Task: estimate the r2SCAN+rVV10 result for a free-standing (0001) film of 7 cation layers cut from α (corundum, R-3c) Al2O3 (indexed on a 4.8 × 4.8 × 13.0 Å cell, 2×2 cell, bare, doped with 1 Ga for Al per 78 Å² cell, dopants in the second cation layer) (remark: not checked against measurements).
Answer: mean bond-vector displacement upon doping in cation plane 1 from the face nearest the dopants 0.03 Å, mean bond-vector displacement upon doping in cation plane 2 from the face nearest the dopants 0.02 Å, mean bond-vector displacement upon doping in cation plane 3 from the face nearest the dopants 0.01 Å, mean bond-vector displacement upon doping in cation plane 4 from the face nearest the dopants 0.00 Å, mean bond-vector displacement upon doping in cation plane 5 from the face nearest the dopants 0.00 Å and mean bond-vector displacement upon doping in cation plane 6 from the face nearest the dopants 0.00 Å

Task: estimate the ωB97M-V/SMD//B3LYP-D4 result for hydrolytic cleavage of the silicon–carbon bond of the low-k organosilicate model compound Si(OH)3-CH3 by H3O⁺ in aqueous acid (with 4 extra water molecules treated explicitly, 1 mol L⁻¹ etchant, via a dissociative pathway) (remark: this method missed its lab check; no saddle was found, so a constrained structure stands in for it; probably too high, as the hydronium must stay beside the bond).
Answer: electronic energy of the third transition state relative to the separated reactants (Si-O forms and 2 H transfers) 98.3 kJ/mol

Q: What does PBEsol ΔSCF on r2SCAN+rVV10 geometries give for an N atom (in C16H41N4Ta; bonded to 2 C and Ta) of reacted Ta(NtBu)(NEt2)3 (turned into C16H41N4Ta (with H2 from the slab, on O)) on amorphous Al2O3 surface at a coverage of 7.2 OH per nm² (at a coverage of 0.45/nm²) (remark: its lab check passed, but had no case like this; one small patch, and a learned potential made the glass; the surface is metastable, as it has a lower form; other products may be lower)?
A: The binding energy E_b of the nitrogen 1s level with respect to the vacuum level of the surface without adsorbates (calibrated to one measured line) is 403.71 eV.

Q: What does DD-r2SCAN give for the point defect Tc_Al in wurtzite aluminium nitride (total magnetic moment 0 μB for q = 0 and 1 μB for q = -1, metastable configuration at q = -1) (remark: a lower electronic state was found)?
A: The (0/−) charge transition level above the VBM is 4.71 eV and the (0/−) charge transition level below the CBM is 1.94 eV.

Task: estimate the RPBE//rev-vdW-DF2 result for the reaction Rh(acac)* → Rh(CH3C(O)CHC(CH2)O)* + H* on Rh(100) (acac: acetylacetonate).
Answer: activation barrier relative to the adsorbed reactant 0.34 eV

Q: What does PBEsol ΔSCF on r2SCAN+rVV10 geometries give for a Br atom (bonded to Ga of the surface; accepting 3 H bonds from O) of reacted HBr (split into Br (on Ga) and H (on O)) on hydroxylated β-Ga2O3(010), with 5.8 terminal OH and 5.8 bridging OH per nm² (coverage 0.73 per nm²) (remark: its lab check passed, but had no case like this; other products may be lower)?
A: The binding energy E_b of the bromine 3d5/2 level with respect to the vacuum level of the surface without adsorbates (calibrated to one measured line) is 73.72 eV.

Q: What does r2SCAN+rVV10 give for a shorted VN/BaTiO3/VN ferroelectric capacitor (tetragonal P4mm film, all layers (001)-oriented) (16 cation planes thick, ending in TiO2 below and BaO above, rock-salt VN strained to fit the film, abrupt single-domain model, at the top electrode) (remark: this method missed its lab check; carriers spilled into the film in r2SCAN+rVV10, so barriers and fields reflect a pinned band edge, not the interface; includes any change in the interface's bonding)?
A: The change in electron Schottky barrier height on polarization reversal (P away from minus toward the electrode) is -0.35 eV and the effective screening length λ_eff is -0.043 Å.

Task: estimate the HSE06 result for a nearest-neighbor Al_Ti–H_i pair in antiferrodistortive strontium titanium oxide (charge +1, spin 1/2, about C1 symmetry, nucleus: O with 1 H at 1.82 Å, 1 Al at 1.89 Å, 1 Ti at 2.22 Å and 3 Sr at 2.71 to 2.86 Å, 2.37 Å from the atom with the most spin) (remark: some of the distortion may be the host's own).
Answer: Fermi contact hyperfine coupling a_iso of ¹⁷O -44.9 MHz, axial component of the ¹⁷O hyperfine tensor, (A∥ − A_iso)/2 -66.0 MHz, nuclear quadrupole coupling constant of ¹⁷O -6.68 MHz, electric field gradient asymmetry parameter 0.28, spin density integrated over the atom's Voronoi cell 0.418 electrons and s-projected spin magnetization within the atom's PAW sphere 0.009 electrons

Q: What does RPBE give for a single Ru adatom at an A step (with a square microfacet) of Au(111) (remark: the same calculation in r2SCAN+rVV10 missed its lab check on barriers; the adatom is metastable, as it's lower once it enters or rearranges the surface)?
A: The energy barrier for adatom hops across the upper terrace is 0.185 eV, the activation energy for adatom hopping along the foot of the step is 0.638 eV, the downhill hopping barrier across the step, from the upper edge is 0.538 eV, the E_ES (hopping), descent saddle relative to terrace saddle is 0.328 eV, the downhill exchange barrier at the step, from the upper edge is 0.005 eV and the additional step-edge barrier for exchange descent, taken as descent saddle energy minus terrace saddle energy is -0.205 eV.

Task: estimate the HSE06-D3(BJ)//r2SCAN+rVV10 with a ωB97M-V cluster correction result for the etch step (*Ge)2GeBr2 + Br(g) → (*Ge)GeBr3 + *Ge• (Br• breaking the Ge-Ge back bond; once the site has reacted with 1 HBr) on mono-H-terminated Ge(100)-(2×1) (one H bonded to each dimer atom) (cell area 1.28 nm²) (remark: not checked against measurements; the path was followed in a higher electronic state; without the halogen atom's spin-orbit coupling).
Answer: energy of reaction, separated reactants to product -1.17 eV

Task: estimate the ωB97M-V//ωB97X-D3(BJ) result for the gas-phase dissociative electron attachment e⁻ + Fe(chd)(CO)3 → Fe(chd)(CO)2⁻ + CO (chd: 1,3-cyclohexadiene) (remark: not checked against measurements; the double hybrid and the other functionals disagree).
Answer: thermodynamic energy threshold E_thr at 0 K 0.23 eV

Q: What does RPBE//r2SCAN+rVV10 give for the reaction H2S(g) → SH* + H* (dissociative adsorption) at the two atoms of one dimer (bare As and bare As) on clean AlAs(001) with the β form of the centred (4×4) reconstruction (middle dimer of its block, 1.28 nm² cell) (remark: r2SCAN+rVV10 missed its lab check on barriers)?
A: The activation energy from the adsorbed state is 1.38 eV, the E_TS relative to the separated reactants is 1.49 eV, the ΔE‡_rev is 0.26 eV and the effective activation barrier E_eff (maximum height of any state above any preceding state) is 1.49 eV.

Task: estimate the HSE06 result for Zn on Zr's site in monoclinic ZrO2 in P21/c (charge -1, spin 1/2, about C1 symmetry, nucleus: O with 2 Zr at 2.08 to 2.13 Å and 1 O at 2.39 Å, with the most spin) (remark: this charge is never the stable one).
Answer: ¹⁷O principal hyperfine coupling constant (smallest in magnitude) 71.9 MHz, ¹⁷O principal hyperfine coupling constant (middle by magnitude) 73.9 MHz, ¹⁷O principal hyperfine coupling constant (largest in magnitude) -275 MHz and core-polarization contribution to the ¹⁷O isotropic hyperfine coupling constant 99.9 MHz

Task: estimate the r2SCAN+rVV10 on rev-vdW-DF2 geometries result for an ordered monolayer of the sulfonic acid C10H5F17O3S (R-SO3H → RSO3* + H*, R = 1H,1H,2H,2H-perfluorodecyl, H* on a surface anion) on bare w-ZnO(10-10) (Γ = 2.98 molecules nm⁻², 1/cell) (remark: this kind of calculation missed its lab check; such changes were mostly too negative).
Answer: work function shift ΔΦ on coating (vacuum-level step, excluding band bending) 0.79 eV

Task: estimate the r²SCAN result for a Zn atom (bonded to 4 O at 1.96 to 2.04 Å) (the lower in coupling of 2 such) in amorphous InZnO_x (In/Zn = 1/5) (defect-free, melt-quenched sample 3) (remark: such values missed their lab check; a learned potential made the glass).
Answer: ⁶⁷Zn C_Q -17.2 MHz and quadrupolar asymmetry parameter η_Q 0.59

Task: estimate the r2SCAN ΔSCF on HSE06 geometries result for a Ga atom (bonded to 1 O at 1.89 Å, 1 Cl at 2.26 Å and 2 As at 2.45 to 2.53 Å; bonded to the added Cl; 0.6 Å into the In0.5Ga0.5As from the interface) at a Ga dangling bond (backed by two As and one O) with added Cl (charge 0; 0.1 Å into the In0.5Ga0.5As from the interface) in a stack of Al2O3 on cation-terminated In0.5Ga0.5As(001) (remark: atoms' shifts narrowly missed their lab check; one small model of the interface; the alloy is an ordered stand-in).
Answer: Ga 2p core-level shift relative to the mean binding energy inside defect-free In0.5Ga0.5As 0.52 eV

Task: estimate the transition-state theory on RPBE//r2SCAN+rVV10 result for the reaction O-H* + AlMe2(OiPr) → O-AlMe(OiPr)* + CH4 (first ligand exchange) on hydroxylated monoclinic HfO2(-111) with 2.3 terminal OH, 2.3 bridging OH and 2.3 H2O per nm² (surface supercell of 1.31 nm²) (remark: r2SCAN+rVV10 missed its lab check on barriers; other bonds change too).
Answer: common logarithm of the rate constant in s⁻¹ for the adsorbed reactant to cross the barrier at 100 °C 3.7, common logarithm of the rate constant in s⁻¹ for the adsorbed reactant to cross the barrier at 200 °C 5.6, common logarithm of the rate constant in s⁻¹ for the adsorbed reactant to cross the barrier at 300 °C 6.8 and common logarithm of the rate constant in s⁻¹ for the adsorbed reactant to cross the barrier at 400 °C 7.6

Q: What does r²SCAN give for a nearest-neighbor Pt_Si–Te_Si pair in c-elemental silicon (total spin moment of 1 μB in the +1 charge state and 0 μB in the 0 charge state) (remark: the spin is unsure; such barriers missed their lab check, and real ones can be far lower)?
A: The Marcus barrier height for electron trapping at the defect with charge +1 is 0.06 eV and the ΔE_b for h⁺ capture (Marcus), initial charge state 0 is 0.15 eV.

Task: estimate the HSE06+rVV10 on r2SCAN+rVV10 geometries result for Ca/1H-WSe2 free-standing monolayer with two adjacent top-face Se monovacancies (one Ca atom) (remark: not checked against measurements; assumes that the spin changes freely).
Answer: energy barrier for penetration through the sheet from above, measured from the landing site 5.20 eV and activation energy for passing through the sheet from below, starting from the landing site 3.82 eV

Task: estimate the RPBE//r2SCAN+rVV10 result for the ligand transfer F* + WCl6 → Cl* + WFCl5, which hands Cl to a top Hf atom (originally bonded to 6 F) on (100) surface of HfF4 (cell area 1.52 nm²) (remark: r2SCAN+rVV10 missed its lab check on barriers).
Answer: activation energy from the adsorbed state 0.82 eV, TS energy relative to separated reactants 1.39 eV and transition-state energy relative to the adsorbed products 0.76 eV

Q: What does PBEsol (partly with r2SCAN force constants) + T-matrix and Boltzmann transport give for the point defect K_C in 4H-carborundum (4H polytype, hexagonal carbon site, q = +1, 2 unpaired spins, without phonon-carrier scattering, defect density 1e20 cm⁻³) (remark: the same calculation in r2SCAN missed its lab check on dopants that give free carriers; the defect's scattering is probably a little low; leaves out scattering by the defect's spin or reorientation; from a small supercell, whose images affect the defect strongly; sensitive to a small gap between the defect's levels)?
A: The mean phonon relaxation rate due to defect scattering at 2 THz is 2.4 ns⁻¹, the mean phonon relaxation rate due to defect scattering at 3 THz is 400 ns⁻¹, the mean phonon relaxation rate due to defect scattering at 4 THz is 58 ns⁻¹, the mean phonon relaxation rate due to defect scattering at 6 THz is 57 ns⁻¹, the mean phonon relaxation rate due to defect scattering at 8 THz is 150 ns⁻¹ and the mean phonon relaxation rate due to defect scattering at 12 THz is 140 ns⁻¹.

Task: estimate the r2SCAN+rVV10//rev-vdW-DF2 result for the reaction CH2CCH2* → CH2CCH* + H* on Al-terminated NiAl(100) (remark: the same calculation in rev-vdW-DF2 missed its lab check).
Answer: activation barrier relative to the adsorbed reactant 1.10 eV and TS energy vs. gas-phase reactant -1.96 eV

Task: estimate the r2SCAN ΔSCF on HSE06 geometries result for a Ga atom (bonded to 3 N at 1.93 to 1.94 Å; 2.0 Å from the defect's centre; 6.2 Å into the GaN from the interface at the Ga face (0001) of GaN) at an N vacancy (charge +1; 6.2 Å into the GaN from the interface at the N face (000-1) of GaN) in a stack of pseudomorphic Al0.25Ga0.75N on GaN(0001) (remark: atoms' shifts narrowly missed their lab check; one small model of the interface; the alloy is an ordered stand-in).
Answer: Ga 2p binding energy shift with respect to the same atom without the defect 0.53 eV

Q: What does HSE06 give for near-interfacial oxygen vacancy in the SiO2/Si(001) system (0.5 Å from interface 1 on the amorphous SiO2 side) (remark: one site in one model; one charge is only metastable; this method missed its lab check)?
A: The ε(+2/0) − E_VBM, Si is -1.04 eV and the ε(+1/0) − E_VBM, Si is -2.27 eV.

Task: estimate the rev-vdW-DF2 result for the band of the O-H stretch of hydrogen-bonded OH bonded to Si (the lower in wavenumber of 2 such; one mode per cell) at the reacting site after the step O-H* + SiMe3(OMe) → O-SiMe2(OMe)* + CH4 on hydroxylated α-cristobalite SiO2(101) (single silanols, 4.9 OH/nm²) (simulation cell of 1.6 nm²) (remark: such values missed their lab check in r2SCAN+rVV10; the product may have lower forms).
Answer: harm. freq. 3286 1/cm

Q: What does HSE06 give for a nearest-neighbor Be_Ga–V_N pair in α-gallium mononitride (total spin moment of 0 μB in the +2 charge state and 1 μB in the +1 charge state) (remark: one charge is never the lowest (negative U); such values missed their lab check)?
A: The Franck–Condon shift d_FC in charge state +2, from the geometry of charge state +1 is 0.96 eV, the Huang–Rhys factor S for relaxation in charge state +2 from the geometry of charge state +1 is 43, the effective vibrational quantum ħΩ at charge +2 along the generalized coordinate Q between charge states +2 and +1 is 20 meV, the Franck–Condon shift d_FC in charge state +1, from the geometry of charge state +2 is 1.04 eV, the Huang–Rhys factor S for relaxation in charge state +1 from the geometry of charge state +2 is 42 and the effective vibrational quantum ħΩ at charge +1 along the generalized coordinate Q between charge states +2 and +1 is 22 meV.

Q: What does LC-ωPBE-D3(BJ)/SMD//B3LYP-D4 give for the aqueous reaction Si(CH3)2(NH2)(NHSiH3) + H2O2 → Si(CH3)2(NH2)(OOH) + SiH3(NH2) (undissociated molecules at 1 mol/L in pure water, no explicit solvent) (remark: checked against only a few measurements)?
A: The ΔG_rxn at 25 °C is -23.8 kJ/mol.

Q: What does rev-vdW-DF2//r2SCAN+rVV10 give for the reaction Al-N-H* + SiH2I2 → Al-N-SiH2I* + HI (next cycle's ligand exchange; following N-H* + AlMe3 → N-AlMe2* + CH4 and then N-AlMe2* + NH3 → N-AlMe(NH2)* + CH4 and then N-AlMe(NH2)* + NH3 → N-Al(NH2)2* + CH4; the grafted Al is bonded to one N and two NH2 of the surface) on β-Si3N4(0001) with 6.0 NH2 and 6.0 NH per nm² (1.50 nm² cell) (remark: r2SCAN+rVV10 missed its lab check on barriers; a barrierless path may exist; a higher saddle may lie on the way; the saddle covers only a later part of the step)?
A: The activation energy from the adsorbed state is 0.68 eV, the E_TS relative to the separated reactants is -0.90 eV and the effective activation barrier E_eff (maximum height of any state above any preceding state, desorption included) is 1.36 eV.

Task: estimate the PBEsol on r2SCAN+rVV10 geometries result for a free-standing (001) slab of polar orthorhombic (Pca21) Hf0.5Zr0.5O2 with 6 cation layers (polarization along c, alternating Hf and Zr planes, 1×2 surface cell, 2 × (OH⁻ on +P, H⁺ on −P), 2 Sc on Hf sites and 1 O vacancy per 53 Å² cell, dopants mid-film) (remark: not checked against measurements; includes a rearrangement of a face; sensitive to the arrangement of H; its sign can depend on which middle layer the dopants took).
Answer: doping-induced change in the vacuum level difference (positive polar surface minus negative polar surface) -1.19 eV

Q: What does r2SCAN+rVV10 give for the band of the W-F stretch of F bonded to Mo and W (2 modes per cell) at the reacting site after the step WF6 → WF5* + F* on clean Mo(110) (simulation cell of 1.1 nm²) (remark: not checked against measurements; the product may have lower forms)?
A: The IR band intensity per simulation cell (electric field along the surface normal) is 4.5 km/mol.

Task: estimate the r²SCAN result for InN (P63mc) with C on 2.78% of the In sites (8.9×10²⁰ cm⁻³) (periodic array of neutral dopants, at the undoped r2SCAN lattice, site symmetry m, no spin-orbit coupling) (remark: not checked against measurements).
Answer: number of delocalised electrons contributed per dopant 1

Q: What does r²SCAN give for O on As's site next to O on As's site in zinc-blende GaAs in F-43m (charge +2, C2v symmetry, atom: the other of the defect's two O, with 3 Ga as neighbours)?
A: The ω_E (stiffest axis, all other atoms clamped) is 409 1/cm, the ν̃_E (intermediate-stiffness axis, all other atoms fixed) is 381 1/cm and the lowest vibrational wavenumber from the single-atom partial Hessian (all other atoms frozen) is 266 1/cm.